Computed values

orthorhombic germanium(II) sulfide / HSE06 / theoretical band gap 0.95 eV; vs observed: band gap = 1.8 eV (300 K)